Computed values

## SrPb₃Ti₄O₁₂ (Amm2)
MACE-MPA-0+D3(BJ) (machine-learned potential) results
bulk modulus B: 107 GPa

## Ti₂FeCu (P4/mmm)
AM05 results
E_form: -0.24 eV atom⁻¹

## La₄TiPS₂ (P2/m)
PBEsol results
density of states within about 0.2 eV of the Fermi energy: 0.914 states/eV per atom
degree of spin polarisation around E_F: 28.73 %
maximum local spin moment: 1.797 Bohr magnetons

## InAl5PAs5 (Pmm2)
r²SCAN results
transverse wave speed c_T in a polycrystalline solid: 3.325 km/s
θ_D from elastic constants: 385.2 K

## InAl₃P₂SbAs (Cm), biaxial ε_∥ = +1%, (100) plane
HSE06 results
theoretical min. direct gap: 1.528 eV
directionally averaged hole effective mass (harmonic mean): 0.249 m_0
E(ε) − E(0): 2.341 meV atom⁻¹
average in-plane stress (tensile positive): 1.535 GPa

## Co₂AlGa₂ (P3̄m1), fixed Co₂AlSi₂ cell
HSE06 results
elastic constant C33: 590.4 GPa
elastic constant C44: 68.97 GPa
isotropic Poisson ratio (VRH): 0.329
longitudinal acoustic velocity (polycrystalline average): 6.876 km/s
transverse wave speed c_T in a polycrystalline solid: 3.475 km/s
θ_D from elastic constants: 508.6 K

## MgHg2ZnTe4 (P-4m2), +0.5% uniaxial strain along [001]
r²SCAN results
volume: 33.2 Å³ per atom

## Pb₆SiSe₈ (F4̄3m)
HSE12 results
theoretical min. direct gap: 2.703 eV

## NbSe2 (P63mc), +1% uniaxial strain along [11-20]
r2SCAN+D3(BJ) results
density of states within about 0.4 eV of the Fermi energy: 0.723 states/eV per atom
E(ε) − E(0): 0.755 meV atom⁻¹
σ (uniaxial, tension positive): 1.290 GPa

## MgGeO3 (Pbca), -0.75% biaxial strain in the (001) plane
PBEsol results
effective mass of electrons: 0.36 m_0

## Zr2CoN2 (I4/mmm)
r²SCAN results
density of states within about 0.2 eV of the Fermi energy: 0.380 states/eV per atom

## TaSe₂ (tantalum diselenide) (Fmm2), biaxial ε_∥ = -1%, (010) plane
optB88-vdW results
density of states within about 0.2 eV of the Fermi energy: 0.836 states/eV per atom
average v_F: 2.510 10⁵ m/s
E(ε) − E(0): 2.944 meV atom⁻¹
average in-plane stress (tensile positive): -2.090 GPa